Calculated properties

S-doped In2O3 (Ia-3, 9.5×10²⁰ cm⁻³, 2.08% of O sites substituted), periodically repeated neutral dopants, lattice constants fixed at the undoped r2SCAN values, no SOC by HSE06 on r2SCAN geometries (remark: not checked against measurements; other states lie between the host-like edges) => calculated HOMO–LUMO gap of the doped supercell over the sampled k-points 2.131 eV
2H-MoS2 (P63/mmc) with Br on 1% of the S sites (3.7×10²⁰ cm⁻³), bulk layered crystal, periodic array of neutral dopants, at the undoped r2SCAN+rVV10 lattice, site symmetry m, no spin-orbit coupling by LAK on r2SCAN+rVV10 geometries (remark: not checked against measurements; another form is close in energy, and other methods may prefer it; other states lie between the host-like edges) => calculated HOMO–LUMO gap of the doped supercell over the sampled k-points 0.345 eV